| Crystal | System | Functional | Remark | Y 3d XPS chemical shift vs. Y on the Ge site (q = -1) [eV] |
|---|---|---|---|---|
| hexagonal germanium(IV) oxide | Y-Y pair (Y<sub>Ge</sub>–Y<sub>Ge</sub>), charge 0, atom: Y with 6 O at 2.10 to 2.85 Å, part of the defect | PBEsol ΔSCF on r2SCAN geometries | such values missed their lab check, which had only other elements | 1.23 |